Calculated properties

wurtzite AlN in P63mc, C on N's site next to Mg on Al's site, in its lowest form at each charge; HSE06 (remark: the spin is unsure; not checked against measurements); change in defect formation energy at -1.5% volumetric strain under hydrostatic deformation, charge state 0 173 meV; change in defect formation energy at +1.5% volumetric strain under hydrostatic deformation, charge state 0 -172 meV; formation energy at -2% (001) biaxial strain relative to the unstrained crystal, q = 0 460 meV; formation energy at +2% (001) biaxial strain relative to the unstrained crystal, q = 0 -483 meV; formation energy at -1% strain under [100] uniaxial stress relative to the unstrained crystal, charge state 0, energetically most favourable orientation 35 meV; formation energy at +1% strain under [100] uniaxial stress relative to the unstrained crystal, charge state 0, energetically most favourable orientation -122 meV
bare 2×2 adatom–rest-atom reconstructed (111) face of Si, N atom (bonded to 2 C, and to Si of the surface) of intact adsorbed pyridine, coverage = 0.65/nm2; r2SCAN on r2SCAN+rVV10 geometries (remark: the real surface's full reconstruction is left out); ground-state q_Bader(N) -1.59 e; QTAIM charge of N in the presence of the core hole, including the hole's charge -1.37 e; increase in the adsorbate's Bader electron population with the core hole (an overestimate of the charge transfer) 0.42
rutile (titanium(IV) oxide), substitutional Y impurity at the Ti site, spin-polarized, total moment 1 μB at charge state 0 and 0 μB at charge state -1; HISS (remark: depends on the cell's size; such barriers missed their lab check, and real ones can be far lower); classical activation energy for electron capture at charge 0, from the CC diagram 0.60 eV
O vacancy near the Al2O3/As-terminated In0.5Ga0.5As(001) interface, 1.8 Å from the upper As-terminated (001) face of In0.5Ga0.5As, interface 1, into amorphous Al2O3, 4 Al bonded; r2SCAN (remark: one site in one model; shallow levels aren't counted); stable charge state across the In0.5Ga0.5As band gap 0.00 e
SiO2 on the Si3N4 substrate, Si atom (bonded to 3 N at 1.75 to 1.79 Å and 1 Si at 2.42 Å; 1.5 Å from the defect's centre; 0.5 Å into the amorphous Si3N4 from the interface) at an O vacancy (charge -1; spin moment 1 μB; 0.3 Å into the amorphous Si3N4 from the interface) in a stack; PBEsol ΔSCF on HSE06 geometries (remark: atoms' shifts narrowly missed their lab check; one small model of the interface; the mean of any spin-split line; the carrier is trapped on other atoms nearby; the frozen core made Si's shifts 12% too large in test molecules); XPS binding-energy shift of Si 2p from the same atom's defect-free value -1.09 eV
rhombohedral barium titanium oxide, substitutional Be impurity at the Ti site, μ_i = μ_i(pure element) for every species; rev-vdW-DF2 with HSE06 band edges (remark: not checked against measurements); defect formation energy E^f for a mid-gap Fermi level 4.92 eV; lowest-formation-energy charge state at midgap -2 e
galena (lead sulphide), substitutional In impurity at the Pb site; DD-RSH-CAM; In–S nearest-neighbour bond length for charge +1 2.65 Å; displacement of In from the lattice site in charge state +1 0.00 Å
W vacancy near the amorphous HfO2/monolayer WS2 interface, 3.1 Å into monolayer WS2 from interface 2, site bonded to 6 S; TASK (remark: one site in one model; a metastable level in HSE06; not converged with the cell's size; the same calculation in HSE06 missed its lab check); energy separation from the monolayer WS2 VBM up to the (+2/0) transition level 0.44 eV
Si dangling-bond defect with one Si-O and two Si-Si back bonds near the interface between the HfO2/SiO2 gate dielectric and Si(001) (model 2), 0.5 Å into the Si from interface 1, the upper (001) face of Si against SiO2, total charge 0, reaction: Si• + H2O → Si-OH + H; HISS + transition-state theory with a kT/h prefactor (remark: one path at one site in one model; the released atom ends up bonded, not free; not checked against measurements); log10(k_f/s⁻¹) with zero-point energy correction at 125 °C 8.6; log10(k_f/s⁻¹) with zero-point energy correction at 400 °C 10.6; log10 k_r (s⁻¹, ZPE-corrected, T = 125 °C) -15.3; log10 k_r (s⁻¹, ZPE-corrected, T = 400 °C) -3.5
ordered Mg0.25Zn0.75Se in P-43m, O at an interstitial site, ordered phase of the alloy; r2SCAN with HSE06 band edges (remark: a lower state may be missing; the host's gap may be too narrow); (+/0) level relative to the valence band maximum 0.18 eV; (+/0) level's depth below the conduction band minimum 2.46 eV; (0/2-) level relative to the valence band maximum 1.76 eV; (0/2-) level's depth below the conduction band minimum 0.87 eV
breakdown of CHCHCCH(O)CH2CHCC already adsorbed on rhodium (100) into CHCHCCHO* and CH2CHCC*; r2SCAN+rVV10//rev-vdW-DF2 (remark: the same calculation in rev-vdW-DF2 missed its lab check); E_TS − E_IS, with the adsorbed reactant as initial state 0.78 eV
the gas-phase ion-pair formation e⁻ + BPhCl2 → BCl2⁺ + Ph⁻ + e⁻; r2SCAN-D4//ωB97X-D3(BJ) (remark: not checked against measurements); thermochemical threshold E_th(0 K) 11.36 eV
Si dangling bond (backed by three Si) with added H near the interface of SiO2 on Si0.75Ge0.25(001) strained to Si, distance from interface 2 into the Si0.75Ge0.25: 0.8 Å; HSE06 (remark: one site in one model; a lower structure may be missing; this method missed its lab check); E_b (>0 bound) vs. interstitial H at 8.3 Å in Si0.75Ge0.25, E_F = E_VBM(Si0.75Ge0.25) 2.20 eV; H trapping energy relative to the H interstitial 8.3 Å into Si0.75Ge0.25 (positive = bound), E_F at the gap center of Si0.75Ge0.25 2.65 eV; binding energy (positive if bound) relative to interstitial H 8.3 Å into the Si0.75Ge0.25, Fermi level at the CBM of Si0.75Ge0.25 1.96 eV
amorphous InGaZnO4 (cooled at 3 K/ps), In atom (bonded to 6 O; 2.72 Å from the defect) at interstitial H (charge -1; as a hydroxyl; nearest metals Zn at 2.5 Å, In at 2.6 Å, In at 2.7 Å, In at 2.7 Å and In at 2.7 Å); r2SCAN (remark: not checked against measurements; a learned potential made the glass; metals trap two of the electrons, and in HSE06 such forms are almost never as stable as charge +1; includes a lasting rearrangement of the glass; without the cell's charged background, about 0.2 eV higher per unit of positive charge; with the core hole its sign may differ); In 1s binding energy shift in the initial-state approximation, relative to the In mean in the pristine film 0.39 eV; In 1s binding energy shift without final-state effects, relative to the same atom in the absence of the defect 0.02 eV
amorphous indium gallium zinc oxide with an atomic ratio of In:Ga:Zn = 10:1:1, O atom (of a hydroxyl; neighbours Zn at 2.02 Å (which has 4 O), In at 2.31 Å (6 O), In at 2.33 Å (6 O); H at 0.968 Å; 0.97 Å from the defect) at an O vacancy holding two H (charge +2; as one H on metal and a hydroxyl; the missing O was bonded to 2 Ga and 1 Zn; nearest metals Ga at 1.8 Å, Zn at 1.9 Å, Ga at 2.8 Å, Ga at 3.2 Å and In at 3.5 Å); r2SCAN (remark: not checked against measurements; a learned potential made the glass; without the cell's charged background, about 0.2 eV higher per unit of positive charge; with the core hole its sign may differ); O 1s binding energy shift in the initial-state approximation, relative to the O mean in the pristine film 1.01 eV; O 1s binding energy shift without final-state effects, relative to the same atom in the absence of the defect 1.77 eV
reaction Si3H8* → SiH3SiH2* + SiH3* on Si-terminated PtSi(011) (axes b < a < c) precovered with 5.1 F per nm², 1.58 nm² surface supercell; rev-vdW-DF2 (remark: this method missed its lab check on clean surfaces' barriers; it may split as it lands; the barrier may be too high, as the path starts above the reactants' lowest state; the surface itself rearranges; the layer rearranges into a higher form than its reference, and a lower one may exist); E_TS − E_IS, with the adsorbed reactant as initial state 3.45 eV
gas-phase dissociative ionization e⁻ + BBr3(NHMe2) → BBr3⁺ + HNMe2 + 2 e⁻; CCSD(T)//ωB97X-D3(BJ) (remark: not checked against measurements); thermochemical threshold E_th(0 K) 12.00 eV
uncovered (111) face of In2O3 in its bixbyite form, C atom (bonded to H, O and 2 C) of intact adsorbed iPrOH, coverage = 0.56/nm2; r2SCAN on r2SCAN+rVV10 geometries; ground-state q_Bader(C) 0.54 e; QTAIM charge of C in the presence of the core hole, including the hole's charge -0.58 e; increase in the adsorbate's Bader electron population with the core hole (an overestimate of the charge transfer) 0.14
amorphous In-Ga-Zn oxide (In:Ga:Zn = 5:1:6), Zn atom (bonded to 4 O at 1.92 to 2.15 Å), defect-free, quenched sample 7; HSE06 on r2SCAN geometries (remark: such values missed their lab check; a learned potential made the glass); ⁶⁷Zn quadrupole coupling C_Q (eQV_zz/h) -24.0 MHz
ordered In0.25Al0.75P in P-43m, substitutional Rh impurity at the Al site, ordered phase of the alloy; r2SCAN (remark: the spin is unsure); number of unpaired electrons in the +2 charge state 0.0; number of unpaired electrons in the +1 charge state 1; Rh local moment for q = +1 (PAW sphere) 0.42 μ_B
reactant complex of the gas-phase abstraction Co(EtCp)2 + OH → Co(cyclo[C(CHCH3)CHCHCHCH])(EtCp) + H2O, in the S = 1 spin state; ωB97M-V//ωB97X-D3(BJ) (remark: not checked against measurements); relative enthalpy at 298 K (vs. separated reactants) -123.6 kJ/mol
amorphous Ga-Zn-O with Ga:Zn = 1:5, O atom (bonded to 1 Ga and 3 Zn; 3.45 Å from the defect) at interstitial H (charge -1; as a hydroxyl; nearest metals Ga at 2.2 Å, Ga at 2.5 Å, Zn at 2.6 Å, Zn at 2.6 Å and Zn at 2.9 Å); r2SCAN (remark: such values missed their lab check; a learned potential made the glass; it may ionize in a larger cell; metals trap two of the electrons, and in HSE06 such forms are almost never as stable as charge +1); C_Q (e²qQ/h) of ¹⁷O -2.44 MHz; quadrupole asymmetry parameter η 0.48
splitting of CHCHCCHCHCC* into CHCHCCHCH* and C2* on the NiAl(100) surface with aluminum as the outermost layer; harmonic transition-state theory on r2SCAN+rVV10//rev-vdW-DF2 (remark: the same calculation in rev-vdW-DF2 missed its lab check on barriers); 200 °C forward rate constant, log10(k/s⁻¹) 0.3; 300 °C forward rate constant, log10(k/s⁻¹) 2.6; 400 °C forward rate constant, log10(k/s⁻¹) 4.3; 300 °C reverse rate constant per site at unit coverages, log10(k/s⁻¹) 0.2
Br impurity at the coincidence interface of (111)-oriented Cu and (0001)-oriented Ru, Γ = 1/0.72 atoms/nm², 13:12 interface supercell, twisted by 16.1°, Ru lattice strained -2.7% and -2.7%; PBEsol (remark: not checked against measurements; an idealized interface, with no sites tried inside the Ru); energy change on moving the solute from a substitutional site in bulk Cu to the most stable segregation site -0.42 eV